Calculated properties

TiNbN2 (I41/amd), Ta substituting for Nb, 10% Ta
functional: DFT-PBEsol
remark: doubtful: the cells may differ in a second way, such as a distortion that only some of them made, so their differences needn't come from the stated change
density of states within about 0.4 eV of the Fermi level: 0.435 states/eV per atom

NiPS₃ (C2/m, no. 12), 2D form, number of layers: 1
functional: DFT (LDA)
remark: not the ground state
net moment: 0.00 μB per atom

Mg₂Si, (111) thin film, thickness ≈ 15 Å
functional: AM05
ionization potential: 3.20 eV

As₂GaK₂Na (C2/c, no. 15), point defect Hg(Ga), substitution level 1/4
functional: DFT (r2SCAN)
calculated gap between filled and empty levels: 0.000 eV